beta-gallium(II) selenide [P6$_{3}$/mmc], freestanding sheet, 1-layer-thick film by PET-OMat-S+D3(BJ) (machine-learned potential) => cleavage energy 0.29 J m-2
4H-tin(IV) sulfide by DFT (LDA) (remark: doubtful: it includes the strain energy of another functional's geometry) => E$_{f}$ -0.52 eV per atom [measured: SnS2 (berndtite, P-3m1): formation enthalpy -149.8 kJ/mol (298 K)]
cristobalite silicon dioxide(100) [P4$_{1}$2$_{1}$2], t$_{film}$ = 5.0 Å by Tersoff (force field) => surface energy 2.39 J m-2 [measured: SiO2 (amorphous): mean surface energy 0.259 J/m² (296 K, heat of solution)]
Ni3Al4 [R-3m] by PET-OMat-S (machine-learned potential) => G$_{Hill}$ 47.04 GPa, Young's modulus (Voigt–Reuss–Hill average) 125.1 GPa, single-crystal elastic constant C11 167.3 GPa, single-crystal elastic constant C12 106.0 GPa, single-crystal elastic constant C13 68.74 GPa, single-crystal elastic constant C33 299.0 GPa
tetragonal potassium tetrabromoplatinate [P4/mmm], neutral platinum-on-bromine antisite defect (PtBr), biaxial ε$_{∥}$ = +2.4%, (001) plane in the ordered lattice's basis, cell size 28 atoms by AM05 => total spin magnetic moment of the cell 1 μ_B, largest on-site spin moment 0.613 μ_B
Hf2ZrS6, P substituting for S (next to 3 Hf) in a sheet, 1 in 18 by DFT-PBEsol => electron work function 6.20 eV
triclinic SnAuPt$_{3}$La$_{2}$Si$_{3}$ [P1] by DFT-PBEsol => electronic density of states near the Fermi level (within about 0.4 eV) 0.431 states/eV per atom, mixing enthalpy with respect to C2 La$_{2}$Pt$_{3}$AuSi$_{4}$ and C2 La$_{2}$Pt$_{3}$AuSn$_{4}$ 30.91 meV per atom
tetragonal lanthanum nickel sulfide La$_{2}$NiS$_{4}$(100) [I4/mmm], t$_{film}$ = 9.4 Å by PW91 => electron work function 5.03 eV
monoclinic Pt-Au-Ga compound PtAu$_{2}$Ga$_{3}$ [C2] by RPBE (remark: doubtful: it includes the strain energy of another functional's geometry) => mixing enthalpy with respect to Amm2 AuGa and Amm2 PtGa 21.73 meV per atom
rock-salt cadmium(II) sulfide(001), t$_{film}$ = 10.8 Å by DFT-PBEsol => surface energy 0.38 J m-2
hexagonal lithium copper phosphide Li$_{2}$CuP [P6$_{3}$/mmc], lead atom occupying a lithium lattice site (PbLi), 1-in-16 replacement by DFT-PBEsol => electronic density of states near the Fermi level (within about 0.4 eV) 0.119 states/eV per atom
tetragonal Co-Al compound CoAl$_{3}$ [P4/mmm], zinc atom occupying a cobalt lattice site (ZnCo), 1-in-8 replacement by DFT (LDA) => electronic density of states near the Fermi level (within about 0.4 eV) 0.481 states/eV per atom
In2AlAs2Sb [Imm2], (100) surface, 6.5 Å film by DFT-PBE => valence band maximum below the vacuum level 4.87 eV
trigonal Ga$_{2}$SeS [P3m1], freestanding sheet, 3 monolayers by PBE+D3(BJ) => electron effective mass 0.18 m_e
tetragonal silicon carbide [I4/mmm], biaxially strained by +2% in the (001) plane by PBE+D3(BJ) (remark: doubtful) => electronic density of states near the Fermi level (within about 0.4 eV) 0.125 states/eV per atom
LaNiBN [P4/nmm], (001) surface, 22.4 Å film by DFT-PBEsol => surface energy 1.00 J m-2